O vacancy in amorphous Ga–Zn–O with a cation ratio Ga:Zn of 1:5 (Fermi energy at E_C, chemical potential set by ½O2) was studied in HSE06 (relaxed in HSE06) (remark: a learned potential made the glass; not checked against measurements), where its SD over samples of the formation energy at the ground-state site, q = +2 equals 0.34 eV.